Simulation summary

MgCdFe4O8 (space group R3m) | r²SCAN+U | volume 11.2 Å³/atom
As1 Mn1 O3 (space group #62) | r²SCAN+U | volume 13.6 Å³/atom
Ba1 F6 Mn1 (space group #166) | r²SCAN+U | volume 13.8 Å³/atom
Ba1 I1 O2 Sb1 (space group #63) | r2SCAN | magnetic moment 0.00 μB/atom
Bi5 O9 Sc1 (space group #8) | G₀W₀@r²SCAN (with r²SCAN's spin-orbit coupling added) | calculated least direct gap by G0W0 with spin-orbit coupling 2.45 eV | calculated excess of the least direct gap over the band gap by G0W0 with spin-orbit coupling 0.03 eV
NdMg2FeO6 (space group Pc), (010) surface | r2SCAN (remark: 4f levels left out) | ionization potential 6.04 eV
La6FeTl2 (space group C2/m), (31-1) surface, no spin | r2SCAN (remark: perhaps lowered by a distortion) | surface energy 0.73 J/m2
Hf1 Mo1 N2 (space group #123) | r2SCAN | density 11.36 g/cm³ | energy above competing phases 211 meV/atom | cohesive energy 6.46 eV/atom | states at Fermi level 0.29 per eV per atom